{"compound": "KUO₂(NO₃)₃", "space_group": "C2/c, no. 15", "method": "HSE06", "computed smallest direct band-gap energy Eg,dir [eV]": 4.79, "computed Eg (with SOC) [eV]": 4.56, "computed Eg^dir (with SOC) [eV]": 4.56}
{"compound": "K₄MgU₃N₈", "space_group": "R3̄m, no. 166", "method": "HSE06", "computed energy gap [eV]": 2.58}